GaGeTe (C2/m) by r2SCAN+rVV10 → atomic volume 27.7 A^3/atom
SnCaAs₂O₈ (C2/m) by r2SCAN → atomic volume 13.6 A^3/atom